Calculated properties

| Crystal | System | Method | Remark | Result |
|---|---|---|---|---|
| zinc(II) oxide | substitutional Al impurity at the Zn site, charge +1, C3v symmetry, local vibrational mode: the highest of 5, 2-fold degenerate | RPBE at r2SCAN's lattice | its lab check passed, but had no case like this | harm. freq. 697 1/cm |
| a-SiO₂ terminated by OH at an areal density of 4.1 nm⁻² | band of the Si-O stretch of O bonded to Mo and Si (mixed with the Si-O stretch of OH bonded to Si; 2 modes per cell) at the reacting site after the step O-H* + (O)2MoCl3* → (O)3MoCl2* + HCl (earlier: MoCl5 binds at O-H and loses Cl as HCl, then the grafted group loses Cl as HCl to another O-H), cell area 1.5 nm² | r2SCAN+rVV10 | such values missed their lab check in r2SCAN+rVV10; one small patch, and a learned potential made the glass; the product may have lower forms | intensity-weighted band center in the harmonic approximation 944 1/cm; harmonic frequency with H replaced by D 946 1/cm |
| a-InGaZnO₄ terminated by OH at an areal density of 6.9 nm⁻² | band of the Si-H stretch of SiH2 bonded to two O (the higher in wavenumber of 2 such; one mode per cell) at the reacting site after the step O-H* + O-SiH2(NHtBu)* → (O)2SiH2* + tBuNH2 (earlier: SiH2(NHtBu)2 binds at O-H and loses NHtBu as tBuNH2), cell area 1.2 nm² | DFT-PBEsol | such values missed their lab check in r2SCAN+rVV10; one small patch, and a learned potential made the glass; the product may have lower forms | harm. freq. 2142 1/cm |
| dimerized Si(100) slab (2×1 reconstruction, one terminal H per dimer atom) | band of the C-C stretch of CH3 bonded to C (mixed with the rock of CH3 bonded to C; bend of CH bonded to two C and Ru; the lower in wavenumber of 2 such; one mode per cell) at the reacting site after the step Si-H* + Ru(EtCp)(dmpd) → Si-Ru(EtCp)* + Hdmpd (dmpd = 2,4-dimethylpentadienyl), cell area 1.2 nm² | r2SCAN+rVV10 | the product may have lower forms | harm. freq. 988 1/cm; harmonic frequency with H replaced by D 763 1/cm |
| zinc(II) selenide | substitutional In impurity at the Zn site adjacent to a substitutional Li impurity at the Zn site, charge 0, Cs symmetry, local vibrational mode: the highest of 3 | HSE06 at r2SCAN's lattice | - | harmonic mode frequency ω (64-site supercell, Brillouin zone sampled at one point) 437 1/cm |
| cubic yttrium(III) oxide | substitutional F impurity at the O site adjacent to a substitutional Si impurity at the Y site, charge 0, C1 symmetry, local vibrational mode: the 3rd highest of 3 | RPBE at r2SCAN's lattice | its lab check passed, but had no case like this | harm. freq. 686 1/cm |
| clean (111) surface of aluminum | band of the Al-N stretch of N bonded to Al and two C (mixed with the symmetric N-C stretch of CH3 bonded to N; one mode per cell) at the reacting site after the step SiMe3(NMe2) → SiMe3* + NMe2*, cell area 1.1 nm² | r2SCAN+rVV10 | such values missed their lab check in r2SCAN+rVV10; the product may have lower forms | harm. freq. 580 1/cm; harmonic frequency with H replaced by D 533 1/cm |
| β-phase Si₃N₄ (0001) surface with areal densities of 6.0 NH₂/nm² and 6.0 NH/nm² | band of the Si-C stretch of CH3 bonded to Si (mixed with the symmetric Si-N stretch of NH bonded to two Si; one mode per cell) at the reacting site after the step N-H* + SiMe3Cl → N-SiMe3* + HCl, cell area 1.5 nm² | DFT-PBEsol | such values missed their lab check in r2SCAN+rVV10; the product may have lower forms; less sure, as it couples to atoms that were held | harm. freq. 686 1/cm |